First-principles data

When beta-vanadium(V) oxide is calculated with HSE06+D3(BJ), the calculated largest spacing between adjacent energy levels near the Fermi level is 3.018 eV and the calculated ε(lowest unoccupied) − ε(highest occupied) is 3.018 eV. Experimentally, V2O5 (Pmmn) has a band gap of 2.3 eV.
When Sc2BiSbTe6 (space group P1) is calculated with optB88-vdW, the calculated largest spacing between adjacent energy levels near the Fermi level is 0.864 eV and the calculated ε(lowest unoccupied) − ε(highest occupied) is 0.864 eV.